Calculated properties

Sn substitution for Ni at the (011) TB in MnP-type NiSi, replacing Ni at the most compressed boundary site, coverage of one solute atom per 0.66 nm² by r2SCAN meta-GGA (remark: not checked against measurements) → segregation energy from a substitutional site in bulk NiSi (negative if bound) -0.16 eV